First-principles data

| Compound | Case | Method | Remark | Lowest principal value of the elastic dipole (positive if it expands the crystal) (charge 0) [eV] | Middle principal value of the elastic dipole (positive if it expands the crystal) (charge 0) [eV] | Highest principal value of the elastic dipole (positive if it expands the crystal) (charge 0) [eV] |
|---|---|---|---|---|---|---|
| diamond cubic elemental silicon | In–vacancy pair (VSi–InSi), in the lowest-lying minimum on its diffusion path | DFT (r2SCAN) | this method missed its lab check | -16.5 | -5.0 | 0.7 |